First-principles data

hexagonal Nb2V3Ni in P63/mmc was studied in DFT-r2SCAN, where its absorption of a small sphere in water (400 to 700 nm) equals 11 μm²/μm³ and its absorption of a small sphere in water (700 to 1350 nm) equals 3.7 μm²/μm³.
tetragonal Rb2SeBr4 in I4/mmm was studied in r2SCAN+rVV10 shifted to the HSE06 gap, where its refractive index at long wavelengths equals 1.97, its electronic permittivity equals 3.88, its refractive index at 589 nm equals 2.08, its birefringence at long wavelengths equals 0.499, its birefringence at 589 nm equals 0.620 and its Abbe number equals 11.
V3FeCo4 in Amm2 was studied in DFT-r2SCAN, where its nearest neighbours (V–Fe) equals 2.39 Å, its nearest neighbours (V–Co) equals 2.40 Å and its nearest neighbours (Co–Co) equals 2.44 Å.
La2Pd6SbP in Pmmn was studied in DFT-r2SCAN, where its mean Bader charge (La) equals 1.68 e, its mean Bader charge (Pd) equals -0.50 e, its mean Bader charge (Sb) equals -0.12 e and its mean Bader charge (P) equals -0.23 e.
Within r2SCAN+SOC, hexagonal NbMnGe in P-62m is found to have a magnetic anisotropy constant of -0.27 MJ/m³ and a magnetic anisotropy energy of -0.079 meV per magnetic atom.
Within DFT-r2SCAN, rhombohedral SrCu2Zn in R3m is found to have an interband ε2 (3 eV) of 4.2 and an interband ε2 (5 eV) of 3.4.
Within r2SCAN+SOC, MnNi6As in P4/mmm is found to have a magnetic anisotropy constant of -0.21 MJ/m³, a magnetic anisotropy energy of -0.017 meV per magnetic atom and a spin magnetisation of 0.91 T.
Within DFT-r2SCAN, cubic VRuRhZn in F-43m is found to have a unscreened plasma energy of free electrons of 1.78 eV, a lowest plasmon of 15.03 eV, a sunlight absorbed by an opaque piece of 36 %, a daylight through a 10 nm film of 7 % and a mean interband ε2 from 800 to 2500 nm of 35.
monoclinic EuZr(AsO4)2 in C2/m was studied in DFT-r2SCAN, where its volume equals 14.8 Å³ per atom.
tetragonal NaLiAl2Te4 in I-4 was studied in r2SCAN+rVV10 shifted to the HSE06 gap, where its refractive index at 589 nm (across c) equals 2.52 and its refractive index at 589 nm (along c) equals 2.50.
Within DFT-r2SCAN, orthorhombic Ca7Ag3N2 in Cmmm is found to have a mean interband ε2 from 800 to 2500 nm of 13.
rhombohedral KPdSb2 in R3m was studied in r2SCAN+rVV10, where its quadrupole coupling size (Pd) equals 20.5 MHz and its highest NQR line (Pd) equals 6.16 MHz.
Within DFT-r2SCAN, PbTh(PO4)2 in P-1 is found to have a volume of 12.8 Å³ per atom.
monoclinic Sc8Zr4In in C2/m was studied in DFT-r2SCAN, where its net magnetic moment equals 0.06 μB per atom.
Within DFT-r2SCAN, trigonal LiMnTeO6 in P312 is found to have a colour CIELAB (L*) of 44, a colour CIELAB (a*) of 0.00, a colour CIELAB (b*) of -12 and a colour CIELAB (C*) of 12.
TiV2B2 in P4/mbm was studied in DFT-r2SCAN, where its shear modulus equals 179 GPa, its Young's modulus equals 427 GPa, its Poisson ratio equals 0.20, its density equals 5.51 g/cm³, its hydrostatic bulk modulus equals 234 GPa and its universal anisotropy index equals 0.10.
Within DFT-r2SCAN, cubic WMnCo2 in Fm-3m is found to have a sizes of spin moments (with spin-orbit coupling, Mn) of 3.52 μB, a sizes of spin moments (with spin-orbit coupling, Co) of 1.60 μB and a net spin moment (with spin-orbit coupling) of 6.67 μB per formula unit.
trigonal WMoSe3S in P3m1 was studied in r2SCAN+rVV10, where its electrons per atom (filled shells, S 3p) equals 4.3 and its band centre from the valence band top (filled shells, S 3p) equals -4.38 eV.
Within DFT-r2SCAN, monoclinic BaCeBS4 in P21/m is found to have a nearest neighbours (B–S) of 1.93 Å, a nearest neighbours (Ce–S) of 2.82 Å and a nearest neighbours (Ba–S) of 3.18 Å.
LaPd6Sn4 in P-6m2 was studied in DFT-r2SCAN, where its width of hyperbolic range equals 0.00 eV and its mean interband ε2 from 800 to 2500 nm equals 40.
Within DFT-r2SCAN, La2Ni4CuGe3 in P-4m2 is found to have a shear modulus of 38.1 GPa, a Young's modulus of 104 GPa, a Poisson ratio of 0.36, a density of 7.84 g/cm³, a hydrostatic bulk modulus of 121 GPa and a universal anisotropy index of 1.1.
Within r2SCAN+rVV10 shifted to the HSE06 gap, monoclinic Sr4Sb2O in P21/m is found to have a theoretical onset above band gap of 0.26 eV, an onset of direct absorption at 10 per μm of 2.03 eV, a direct absorption at 589 nm of 11 per μm and an efficiency of an ideal solar cell 0.5 μm thick by direct absorption of 25.9 %.
orthorhombic ScRh2B3 in Cmcm was studied in DFT-r2SCAN, where its volume equals 10.7 Å³ per atom.
Within DFT-r2SCAN, η-Zr4Cu2O is found to have a field gradient Vzz (Cu) of -0.03 ×10²¹ V/m², a field gradient Vzz (O) of 0.45 ×10²¹ V/m², a field gradient's asymmetry (O) of 0.00, a quadrupole coupling size (O) of 0.276 MHz and a highest NQR line (O) of 0.083 MHz.
Within DFT-HSE06, monoclinic TlWBr6 in C2/c is found to have a theoretical band gap of 1.17 eV.
Within DFT-r2SCAN, orthorhombic ZnV2S4 in Ima2 is found to have a field gradient Vzz (Zn) of 3.57 ×10²¹ V/m², a field gradient's asymmetry (Zn) of 0.57, a quadrupole coupling size (Zn) of 10.5 MHz and a highest NQR line (Zn) of 2.99 MHz.
tetragonal LiPbWF8 in I-4 was studied in r2SCAN+U, where its electron density of states mass equals 3.9 m_e, its effective density of conduction states at 300 K equals 1.9e+20 per cm³, its distance to the next conduction band of its spin equals 1.23 eV, its distance to the conduction bottom of the other spin equals 0.49 eV, its hole mass equals 3.0 m_e and its hole density of states mass equals 2.5 m_e.
Within DFT-r2SCAN, Sc2RhGeSi in C2/m is found to have a colour CIELAB (L*) of 74, a colour CIELAB (a*) of 0.00, a colour CIELAB (b*) of 1 and a colour CIELAB (C*) of 1.
Within DFT-r2SCAN, SrCaAu4In2 in R-3m is found to have a resistivity times mean free path along worst axis of 20.9 ×10⁻¹⁶ Ω m².
orthorhombic ordered Ba0.5Ca0.5Zn5 in Pmmm was studied in DFT-r2SCAN (remark: metallic, and in good metals electrons carry most of the heat), where its bulk over shear modulus equals 2.04, its longitudinal sound speed equals 4.07 km/s, its transverse sound speed equals 2.22 km/s, its mean sound speed equals 2.47 km/s, its Debye temperature equals 279 K and its minimum lattice thermal conductivity equals 0.68 W/(m K).
Within DFT-r2SCAN, monoclinic Ce2YRu2 in C2/c is found to have an interband ε2 (3 eV) of 20 and an interband ε2 (5 eV) of 9.8.
monoclinic C8H4N8Tl2 in C2/c was studied in r2SCAN+rVV10, where its mean Bader charge (Tl) equals 0.78 e, its mean Bader charge (C) equals 0.24 e, its mean Bader charge (N) equals -0.47 e and its mean Bader charge (H) equals 0.07 e.